| Crystal | Space group | Theory | Electronic density of states near the Fermi level (within about 0.4 eV) [states/eV per atom] | Mixing energy relative to Sn and Si in the I41/amd structure [meV per atom] |
|---|---|---|---|---|
| SnSi | I-4m2 | GGA-PBE | 0.425 | 193.3 |